{"compound": "C7H8O2Te", "space_group": "P-1", "system": "at 1 gigapascals", "method": "rVV10", "volume [Å³ per atom]": 10}
{"compound": "nickel aluminum phosphide (Ni12AlP3)", "space_group": "P4/mmm", "system": "at 3 gigapascals", "method": "GGA-PBEsol", "volume [Å³ per atom]": 10}
{"compound": "titanium tin selenide (Ti2SnSe6)", "space_group": "P-31m", "system": "at 0.5 gigapascals", "method": "r2SCAN+D3(BJ)", "volume [Å³ per atom]": 23}
{"compound": "WMo6 intermetallic", "space_group": "C2/m", "system": "biaxially strained by +0.8% in the (001) plane", "method": "GGA-PBEsol", "volume [Å³ per atom]": 16}